Computed values

SCAN predicts that Cd3SbBr2Cl (Pm) (remark: doubtful: it includes the strain energy of another functional's geometry) has a ΔHf of -0.7 eV/atom. DFT-PBEsol gives Ca2LaInN (P4/mmm) a ΔHf of -0.8 eV/atom. r2SCAN+rVV10+SOC predicts that Ba2AuCuAl6 (R-3m) has a ΔHf of -0.3 eV/atom. SCAN predicts that Cs2HfCl4Br2 (C2/m) (remark: doubtful: it includes the strain energy of another functional's geometry) has a ΔHf of -2.2 eV/atom.